Simulation summary

Task: estimate the r²SCAN+rVV10 result for hexagonal Th₅Bi₃(101̄2) surface [P6₃/mcm].
Answer: work function 3.42 eV

Task: estimate the r2SCAN result for monoclinic Y₆NiGa₃Ge₂ [P2₁/m] (remark: the magnetic order is undecided).
Answer: largest atomic moment 0.10 μB, magnetisation 0.06 T and size of the spin polarisation at Fermi level 27 %

Q: What does r2SCAN give for HfTiMn2FeSi [Cmc21]?
A: The shear modulus is 88 GPa and the Young's modulus is 212 GPa.

Task: estimate the r2SCAN result for tetragonal BaCuTeF [P4/nmm].
Answer: volume 23.0 Å³ per atom

Q: What does r²SCAN+U+rVV10 give for the (310) surface of Cu3TaO4 [C2/c]?
A: The surface energy is 0.89 J/m².

Q: What does r2SCAN give for tetragonal K₂Cu₂TiS₄ [P4₂/mcm]?
A: The density is 3.22 g/cm³, the energy above competing phases is -66 meV/atom and the cohesive energy is 4.12 eV/atom.

Q: What does HSE06 give for tetragonal K₃Mg₂F₇ [I4/mmm]?
A: The calculated least direct gap is 9.32 eV.

Q: What does r2SCAN give for triclinic Hf₆TiN₈ [P1̄]?
A: The volume is 11.9 Å³ per atom.

Task: estimate the r2SCAN result for rhombohedral Sr₂Hf₃N₅ [R3̄m].
Answer: energy of formation -1.68 eV per atom

Task: estimate the r2SCAN result for orthorhombic Ho₂ScOsB₈(112) surface [Pmc2₁].
Answer: surface energy 2.30 J/m²

Task: estimate the HSE06 result for triclinic PbBi₆O₄(PO₄)₄ [P1̄].
Answer: net moment 0.00 μB per atom

Task: estimate the r2SCAN result for orthorhombic Mn₅Co₆Si [Immm].
Answer: largest atomic moment 3.08 μB, magnetisation 1.81 T, size of the spin polarisation at Fermi level 100 % and lead of parallel spins over the best other order 60 meV per magnetic atom

Q: What does RPBE give for rhombohedral Li₂Pd₂In(0001) surface [R3̄m] (remark: on (0001), C next to Pd, O to In, Li and Pd)?
A: The energy of CO2's fragments side by side in RPBE is -0.21 eV.

Q: What does HSE06 give for monoclinic Cu₂HgSiTe₂S₂ [C2]?
A: The calculated least direct gap is 1.01 eV and the calculated band gap with spin-orbit coupling is 0.95 eV.

Q: What does r²SCAN+rVV10 give for Ir2Sb3As3 [R-3]?
A: The energy of formation is -0.42 eV per atom.

Q: What does r²SCANh give for triclinic La₄Mo₆O₂₃Te [P1]?
A: The calculated least direct gap is 2.70 eV, the calculated band gap with spin-orbit coupling is 2.61 eV, the density is 5.06 g/cm³ and the energy above competing phases is 58 meV/atom.